Computed values

Within an optimally tuned hybrid, Sc3O3(BO3) [Cm] is found to have a calculated band gap of 6.02 eV.
Within r²SCAN with independent particles and HSE06's gap, at long wavelengths, Cd₃Al₂Ge₃O₁₂ garnet (gap: HSE06, wavelength: 589, thickness: 500) is found to have a long-wave refractive index by independent particles of 1.86 and a long-wave birefringence by independent particles of 0.000. As measured, it has a refractive index of 1.908 (at 589 nm).
Within r2SCAN, calcium pyroantimonate (Ca₂Sb₂O₇) [Fd-3m] is found to have a density of 5.23 g/cm³, an energy above competing phases of 27 meV/atom and a cohesive energy of 4.98 eV/atom.
Within r2SCAN, V₆MnGe [Pm-3] is found to have a volume of 13.1 Å³/atom.